Calculations on SbNbP2Br2 (P-6m2) with DFT (LDA) yield a N(E) within ~0.2 eV of E_F of 0.557 states/eV per atom.

Calculations on platinum digermanide (PtGe2) (Pnnm) with DFT-PBE yield a N(E) within ~0.2 eV of E_F of 0.363 states/eV per atom.